Calculated properties

compound & system & theory & remark & mid-film out-of-plane polarization as a fraction of the bulk value [%] \\
\hline
short-circuited Ag/BaTiO$_3$/Ag heterostructure (tetragonal P4mm film, all layers (001)-oriented) & 17 cation planes thick, ending in TiO2, fcc Ag strained to fit the film, abrupt single-domain model & r2SCAN+rVV10 & not checked against measurements; carriers spilled into the film in r2SCAN+rVV10, so barriers and fields reflect a pinned band edge, not the interface & 59 \\
short-circuited Pt/BaTiO$_3$/Pt heterostructure (tetragonal P4mm film, all layers (001)-oriented) & 17 cation planes thick, ending in TiO2, fcc Pt strained to fit the film, abrupt single-domain model & r2SCAN+rVV10 & not checked against measurements; carriers spilled into the film in r2SCAN+rVV10, so barriers and fields reflect a pinned band edge, not the interface & 76 \\
hexagonal wurtzite Al$_{0.67}$Sc$_{0.33}$N(0001) slab between the Zr-terminated (111) surfaces of two ZrN electrodes shorted together & 8 cation layers thick, ordered alloy with minority cations in zigzag chains, rock-salt ZrN strained to match the film, abrupt interfaces, single domain & r2SCAN+rVV10 & not checked against measurements & 98 \\
short-circuited capacitor of tetragonal P4mm BaTiO$_3$(001) with Ru-terminated RuAl(001) electrodes & 17 cation planes with TiO$_2$ outermost, RuAl (structure type CsCl) strained to the film's in-plane cell, sharp-interface monodomain model & r2SCAN+rVV10 & not checked against measurements; the electrode is strained by up to 5.9%; carriers spilled into the film in r2SCAN+rVV10, so barriers and fields reflect a pinned band edge, not the interface & 76 \\
a shorted capacitor of polar (Pca21) Hf0.5Zr0.5O2 (111) between Pt(111) electrodes & 6 cation planes thick, ordered alloy, fcc Pt strained to fit the film, abrupt single-domain model, polarization counted from cubic fluorite & r2SCAN+rVV10 & not checked against measurements; an electrode reconstructed & 100 \\
orthorhombic (Pca2_1) Hf$_{0.5}$Zr$_{0.5}$O$_2$(001) ferroelectric capacitor with C-terminated TaC(111) electrodes at zero bias & 8 cation planes thick, ordered alloy, rock-salt TaC strained to fit the film, single domain, polarization counted from cubic fluorite & r2SCAN+rVV10 & not checked against measurements; an electrode reconstructed; an interface reacted & 110 \\
shorted metal-ferroelectric-metal structure of Pca2_1 Hf$_{0.5}$Zr$_{0.5}$O$_2$(001) with Mo(110) as top and bottom electrodes & 8 cation planes thick, ordered alloy, bcc Mo strained to fit the film, abrupt single-domain model, polarization counted from cubic fluorite, with 1/2 O added and 1/2 H added for each outermost cation at its top interface, polarized away from the top interface & r2SCAN+rVV10 & not checked against measurements & 95 \\
short-circuited capacitor of tetragonal P4mm PbTiO$_3$(001) with Ni-terminated NiAl(001) electrodes & 17 cation planes with PbO outermost, NiAl (structure type CsCl) strained to the film's in-plane cell, sharp-interface monodomain model & r2SCAN+rVV10 & not checked against measurements & 91 \\
a shorted capacitor of wurtzite Zn0.67Mg0.33O (0001) between N-ended TiN(111) electrodes & 8 cation planes thick, ordered alloy with zigzag chains of the rarer cation, rock-salt TiN strained to fit the film, abrupt single-domain model & r2SCAN+rVV10 & not checked against measurements; the electrode is strained by up to 6.1%; an electrode reconstructed; a band edge is near the Fermi level in r2SCAN+rVV10, so carriers may spill into the film & 102 \\
LaNiO$_3$(001)/wz-AlN(0001)/LaNiO$_3$(001) heterostructure in short circuit with LaO electrode termination at both interfaces & cubic-phase perovskite LaNiO$_3$ strained onto a film of 8 cation planes, atomically abrupt contacts, single-domain state & r2SCAN+rVV10 & not checked against measurements; an electrode reconstructed; a band edge is near the Fermi level in r2SCAN+rVV10, so carriers may spill into the film & 89 \\
hexagonal wurtzite Al$_{0.75}$Y$_{0.25}$N(0001) slab between the Si-terminated (111) surfaces of two CoSi$_2$ electrodes shorted together & 8 cation planes thick, ordered alloy with zigzag chains of the rarer cation, fluorite-type CoSi2 strained to fit the film, abrupt single-domain model & r2SCAN+rVV10 & not checked against measurements; an electrode reconstructed & 101 \\
a shorted capacitor of tetragonal (P4mm) PbTiO3 (001) between Pt(001) electrodes & 17 cation planes thick, ending in TiO2, fcc Pt strained to fit the film, abrupt single-domain model, with Hf in place of all the outermost cations at its top interface, polarized away from the top interface & r2SCAN+rVV10 & not checked against measurements & 100 \\